When single Zr atom on freestanding pristine monolayer 1T-PtS2 is calculated with RPBE on r²SCAN+rVV10 geometries (remark: not checked against measurements), the penetration barrier through the sheet from the most stable site is 2.79 eV.
When the reaction Cl(g) + H* → HCl(g) (abstraction by a radical) at a surface Ge atom on hydrogen-passivated germanium (111) surface (1.25 nm² cell) is calculated with transition-state theory on HSE06-D3(BJ)//r²SCAN+rVV10 (remark: r2SCAN+rVV10 missed its lab check on barriers), the log10 k (s⁻¹) for barrier crossing from the adsorbed state, 300 °C is 9.9, the log10 k (s⁻¹) for barrier crossing from the adsorbed state, 400 °C is 10.4 and the log10 k (s⁻¹) for barrier crossing from the adsorbed state, 500 °C is 10.9.
When the V_O–F_O complex in monoclinic HfO2 (charge -2, spin 1/2, on the O site with 4 Hf at a mean 2.20 Å and the O site with 3 Hf at a mean 2.08 Å, about C1 symmetry, nucleus: Hf with 6 O at 2.06 to 2.27 Å, 3.3 Å from the atom with the most spin) is calculated with DFT-HSE06 (remark: hardly checked against measurements for such a metal; the orbital term is left out, and may be large; the isotropic part lacks core polarization), the ¹⁷⁷Hf principal hyperfine coupling constant (smallest in magnitude) is -15.1 MHz, the ¹⁷⁷Hf A-tensor eigenvalue of intermediate magnitude is -18.0 MHz and the ¹⁷⁷Hf A-tensor eigenvalue of largest magnitude is -25.5 MHz.
We ran DFT-r2SCAN on a Zn atom (bonded to 3 O; to 4 O without the defect; 1.45 Å from the defect) at an O vacancy (charge 0; the missing O was bonded to 1 In, 1 Ga and 2 Zn; nearest metals Ga at 1.4 Å, Zn at 1.4 Å, In at 2.5 Å, Zn at 2.7 Å and Zn at 3.4 Å) in amorphous InGaZnO_x (In/Ga/Zn molar ratio 1/3/2) (remark: not checked against measurements; a learned potential made the glass; with the core hole its sign may differ) and found that its Zn 1s binding energy shift in the initial-state approximation, relative to the Zn mean in the pristine film is 0.91 eV and its initial-state Zn 1s core-level shift (CLS) from the same atom's binding energy in the pristine structure is 0.51 eV.